{"compound": "(11-20)-oriented Sc2BiTe surface", "space_group": "R-3m, No. 166", "system": "4.2 Å slab", "method": "HSE06", "density of states N(E) averaged over approximately E_F ± 0.2 eV [states/eV per atom]": 0.556}
{"compound": "Fe3B2", "space_group": "P4/mbm", "method": "LDA", "density of states N(E) averaged over approximately E_F ± 0.2 eV [states/eV per atom]": 0.853, "spin polarisation near the Fermi level [%]": -27.10, "largest local magnetic moment (spin contribution) [μB]": 1.776}
{"compound": "(110)-oriented Zr5VRu4 surface", "space_group": "P4/mmm, No. 123", "system": "9.1 Å slab", "method": "r2SCAN", "remark": "doubtful", "density of states N(E) averaged over approximately E_F ± 0.2 eV [states/eV per atom]": 0.659, "spin polarisation near the Fermi level [%]": 4.62, "largest local magnetic moment (spin contribution) [μB]": 2.769}
{"compound": "Nb3Ru4Al", "space_group": "P4/mmm", "system": "(110) surface, 4.3 Å film", "method": "HSE06", "density of states N(E) averaged over approximately E_F ± 0.2 eV [states/eV per atom]": 0.672}
{"compound": "(101)-oriented CaY4Pt5 surface", "space_group": "P4/mmm, No. 123", "system": "6.8 Å slab", "method": "HSE06", "density of states N(E) averaged over approximately E_F ± 0.2 eV [states/eV per atom]": 0.378}
{"compound": "(0001)-oriented Fe2CoNi2 surface", "space_group": "R-3m, No. 166", "system": "10.1 Å slab", "method": "LDA (VWN)", "density of states N(E) averaged over approximately E_F ± 0.2 eV [states/eV per atom]": 1.255, "spin polarisation near the Fermi level [%]": -54.21, "largest local magnetic moment (spin contribution) [μB]": 2.429}
{"compound": "(001)-oriented ordered Mg0.2Cd0.8O surface", "space_group": "I4/mmm, No. 139", "system": "11.5 Å slab", "method": "PBEsol", "density of states N(E) averaged over approximately E_F ± 0.2 eV [states/eV per atom]": 0.211}
{"compound": "(110)-oriented Sc2TiAs3 surface", "space_group": "I4/mmm, No. 139", "system": "5.3 Å slab", "method": "PBEsol", "density of states N(E) averaged over approximately E_F ± 0.2 eV [states/eV per atom]": 0.426}
{"compound": "(100)-oriented HfNb4N5 surface", "space_group": "I4/m, No. 87", "system": "10.5 Å slab", "method": "r²SCAN+SOC", "density of states N(E) averaged over approximately E_F ± 0.2 eV [states/eV per atom]": 0.356}
{"compound": "PtAg", "space_group": "R-3m, No. 166", "method": "r²SCAN+rVV10", "density of states N(E) averaged over approximately E_F ± 0.2 eV [states/eV per atom]": 0.611, "average electron speed at the Fermi level [10⁵ m/s]": 5.845}
{"compound": "Zr2W2C3", "space_group": "R-3m", "system": "(11-20) surface, 6.3 Å film", "method": "r2SCAN", "density of states N(E) averaged over approximately E_F ± 0.2 eV [states/eV per atom]": 0.501}
{"compound": "PdIn4", "space_group": "P4/nbm, No. 125", "method": "r2SCAN", "density of states N(E) averaged over approximately E_F ± 0.2 eV [states/eV per atom]": 0.367}